DFT results

Ba2Ag4SnSb3 (No. 115) was studied in r2SCAN+rVV10, where its worst-axis resistivity scaling figure of merit ρ_0 × λ equals 78.7 ×10⁻¹⁶ Ω m². C14H13N3O2 (No. 2) was studied in hybrid DFT (HSE06), where its computed band gap equals 4.5 eV.